Simulation summary

Crystal; Theory; Remark; Schottky barrier height for electrons [eV]; Schottky barrier height for holes [eV]
Rb2ZnCl4 (010) contacted by Nb3Pt (110); r²SCAN+rVV10 with HSE06 band edges; this method failed a lab check: a barrier's change between two metals on one substrate; 1.59; 4.37
SrTiO3 (100) contacted by tetragonal YSi2 (001); r²SCAN+rVV10 with HSE06 band edges; this method failed a lab check: a barrier's change between two metals on one substrate; 0.425; 2.91